Calculated properties

hexagonal close-packed Tm
functional: DFT-r2SCAN
remark: 4f moments left out
spin magnetic moment of Tm: 0.34 Bohr magnetons
observed: ordered moment = 7 μB (hexagonal, for Tm, neutron diffraction)